CCSD(T)//ωB97X-D3(BJ) gives the gas-phase ion-pair formation e⁻ + AsH2(NHtBu) → AsH(NHtBu)⁺ + H⁻ + e⁻ (remark: not checked against measurements) a 0 K thermochemical threshold energy of 8.81 eV.
ωB97M-V//ωB97X-D3(BJ) predicts that dissociative electron attachment to gas-phase MoOF3 yielding MoF3⁻ + O (remark: not checked against measurements; a ground state's spin is unsure) has a 0 K thermochemical threshold energy of 4.61 eV.
ωB97M-V//ωB97X-D3(BJ) predicts that the gas-phase dissociative ionization e⁻ + GaMe2(OSiMe3) → GaMe2⁺ + OSiMe3 + 2 e⁻ (remark: not checked against measurements) has a 0 K thermochemical threshold energy of 10.72 eV.
r2SCAN-D4//ωB97X-D3(BJ) predicts that the dissociative (e,2e) ionization of gas-phase Pt(PF3) to Pt⁺ and neutral PF3 (remark: not checked against measurements; includes a large, rough spin-orbit shift) has a 0 K thermochemical threshold energy of 12.42 eV.
r2SCAN-D4//ωB97X-D3(BJ) gives the gas-phase electron-impact dissociative ionization IrS3 + e⁻ → IrS2⁺ (rearranged) + S + 2e⁻ (remark: not checked against measurements; a ground state's spin is unsure) a 0 K thermochemical threshold energy of 13.42 eV.
r2SCAN-D4//ωB97X-D3(BJ) predicts that the gas-phase dissociative ionization e⁻ + SnMe4 → SnMe3⁺ + CH3 + 2 e⁻ (remark: not checked against measurements) has a 0 K thermochemical threshold energy of 9.10 eV.
PBE0-D3(BJ)//ωB97X-D3(BJ) predicts that the gas-phase dissociative ionization e⁻ + Ga(OEt) → Ga + OEt⁺ (rearranged) + 2 e⁻ (remark: not checked against measurements) has a 0 K thermochemical threshold energy of 10.27 eV.
B2GP-PLYP-D3(BJ)//ωB97X-D3(BJ) gives the gas-phase ion-pair formation e⁻ + SnEtCl2 → SnEtCl⁺ + Cl⁻ + e⁻ (remark: not checked against measurements) a 0 K thermochemical threshold energy of 7.13 eV.
PBE0-D3(BJ)//ωB97X-D3(BJ) predicts that the gas-phase dissociative ionization e⁻ + Ru(C6H6)(chd) → Ru(C6H6)⁺ + chd + 2 e⁻ (chd: 1,3-cyclohexadiene) (remark: not checked against measurements) has a 0 K thermochemical threshold energy of 9.78 eV.
B2GP-PLYP-D3(BJ)//ωB97X-D3(BJ) predicts that dissociative electron attachment to gas-phase ReO3Cl yielding ReO2Cl⁻ + O (remark: not checked against measurements) has a 0 K thermochemical threshold energy of 3.86 eV.
r2SCAN-D4//ωB97X-D3(BJ) gives dissociative electron attachment to gas-phase WHCl yielding WH⁻ + Cl (remark: not checked against measurements) a 0 K thermochemical threshold energy of 3.65 eV.
B2GP-PLYP-D3(BJ)//ωB97X-D3(BJ) predicts that the gas-phase dissociative electron attachment e⁻ + Te(tBu)F → TeF⁻ + tBu (remark: not checked against measurements) has a 0 K thermochemical threshold energy of 0.05 eV.
r2SCAN-D4//ωB97X-D3(BJ) gives the gas-phase ion-pair formation e⁻ + LiBr → Li⁺ + Br⁻ + e⁻ (remark: not checked against measurements) a 0 K thermochemical threshold energy of 6.24 eV.
r2SCAN-D4//ωB97X-D3(BJ) predicts that the gas-phase dissociative ionization e⁻ + SnMeF3 → SnMeF2 + F⁺ + 2 e⁻ (remark: not checked against measurements) has a 0 K thermochemical threshold energy of 22.32 eV.
PBE0-D3(BJ)//ωB97X-D3(BJ) gives the SiF⁻ + SiH3 channel of dissociative attachment to Si(SiH3)F in the gas phase (remark: not checked against measurements) a 0 K thermochemical threshold energy of 1.39 eV.
B2GP-PLYP-D3(BJ)//ωB97X-D3(BJ) gives the electron-induced dipolar dissociation of gaseous NbBr3 into Br⁻ and NbBr2⁺ (remark: not checked against measurements) a 0 K thermochemical threshold energy of 8.32 eV.